According to HSE06 hybrid DFT, Os on Hf's site in monoclinic HfO2 in P21/c (charge +1, spin 3/2, about C1 symmetry, nucleus: Hf with 7 O at 2.04 to 2.21 Å, 3.19 Å from the atom with the most spin) (remark: hardly checked against measurements for such a metal; the isotropic part lacks core polarization) has a principal component of A(¹⁷⁷Hf) with the smallest absolute value of 9.44 MHz, a hafnium-177 hyperfine interaction tensor eigenvalue with the middle absolute value of 9.90 MHz and a principal component of A(¹⁷⁷Hf) with the largest absolute value of 11.8 MHz. At the HSE06+D3(BJ) level, interstitial H near the interface of amorphous HfO2 on monolayer WSe2 (0.4 Å into the monolayer WSe2 from interface 2, bonded to 1 O at charge +1, bonded to 2 Hf at charge -1) (remark: one site in one model; shallow levels aren't counted) shows a stable charge state q for all Fermi levels in the gap of the WSe2 monolayer of 1 e. According to r2SCAN+rVV10//rev-vdW-DF2, SiBr2* → SiBr* + Br* on the Si-terminated Mo5Si3(110) surface (remark: the same calculation in rev-vdW-DF2 missed its lab check) has a forward activation barrier from the adsorbed reactant of 0.65 eV and a transition-state energy relative to the gas-phase reactant of -2.31 eV. At the PBEsol on HSE06 geometries level, Mg on C's site next to Si on C's site in C in Fd-3m (charge -1, spin 1/2, about Cs symmetry, nucleus: C with 2 C at 1.44 to 1.45 Å, 1 Mg at 1.80 Å and 1 Si at 1.94 Å, with the most spin) shows a carbon-13 contact hyperfine coupling of 78.1 MHz, a ¹³C anisotropic hyperfine parameter b (A∥ = a + 2b) of 46.2 MHz and an atomic spin population (Voronoi partitioning) of 0.385 electrons. According to r2SCAN+rVV10 with HSE06 band edges, the Ta_Al defect in tetragonal GaAlSb2 in P-4m2 (chemically ordered alloy) has a no-phonon line energy for electron trapping by the defect in charge state +1 of 0.80 eV, a Franck–Condon shift for electron capture at charge +1 of 0.06 eV and a FWHM at room temperature of the luminescence from electron capture by a centre of charge +1 of 0.13 eV. At the PBEsol ΔSCF on r2SCAN+rVV10 geometries level, a C atom (in CH5GaN; bonded to 3 H and Ga) of the adsorbed product of the step N-GaMe2* + NH3 → N-GaMe(NH2)* + CH4 (earlier: GaMe3 binds at N-H and loses Me as CH4) on GaN(10-10), with one NH2 on each top Ga and one H on each top N (coverage 1.01 per nm²) (remark: not checked against measurements; the product may have lower forms) shows a ΔEB(C 1s) relative to gas-phase TMGa (C bound to 3 H and Ga) of -1.48 eV. At the r2SCAN meta-GGA level, a Zn atom (bonded to 4 O; 3.82 Å from the defect) at interstitial H (charge +1; as a hydroxyl; nearest metals Zn at 2.4 Å, Zn at 2.6 Å, Zn at 2.8 Å, Ga at 2.9 Å and In at 3.0 Å) in amorphous phase of In-Ga-Zn-O with 1:1:2 cation stoichiometry (remark: not checked against measurements; a learned potential made the glass; includes a lasting rearrangement of the glass; without the cell's charged background, about 0.2 eV higher per unit of positive charge; with the core hole its sign may differ) shows a Zn 1s binding energy shift in the initial-state approximation, relative to the Zn mean in the pristine film of -0.04 eV and an initial-state Zn 1s core-level binding energy shift relative to the same atom in the defect-free structure of 0.07 eV. At the ωB97M-V/SMD//B3LYP-D4 level, F⁻-induced scission of the Si-Cl bond of the halogen-etched Si model cluster Si(SiH3)3-Cl in water (1 extra explicit H2O, 1 M etchant, associative mechanism) (remark: this method missed its lab check; the change with temperature is unreliable; rough, as its top isn't a saddle; with so few waters the barrier may be far off) shows a free energy of activation ΔG_act (80 °C, max. rise from reactants or any prior minimum) of 30.1 kJ/mol and a log10 of the Eyring rate constant per bond (s⁻¹) at 80 °C and 1 M etchant of 8.4.